Simulation summary

With r²SCAN and r²SCAN+rVV10, we obtain for Cs2HgSe2 (Pbam) a highest polar longitudinal frequency of 272 cm-1.

Calculations on BaSn(AsO4)2 (C2/m, no. 12) with r2SCAN meta-GGA yield a highest polar longitudinal frequency of 950 cm-1.

With r²SCAN and r²SCAN+rVV10, we obtain for Ho(OH)2Cl (P21/m, no. 11) a highest polar longitudinal frequency of 3721 cm-1.

With r²SCAN+rVV10 and HSE06, we obtain for C2H10F10N2Np2 (C2/c, no. 15) a highest polar longitudinal frequency of 3312 cm-1.

With r2SCAN meta-GGA, we obtain for jeremejevite (Al6(BO3)5F3) a highest polar longitudinal frequency of 1446 cm-1.

With r²SCAN and r²SCAN+rVV10, we obtain for HgCdTe2 (Pbcn, no. 60) a highest polar longitudinal frequency of 197 cm-1.

With r2SCAN meta-GGA, we obtain for platinum tetrafluoride (PtF4) (Fdd2, no. 43) a highest polar longitudinal frequency of 688 cm-1.

Calculations on ScSbSe3 (P21/m, no. 11) with r²SCAN and r²SCAN+rVV10 yield a highest polar longitudinal frequency of 285 cm-1.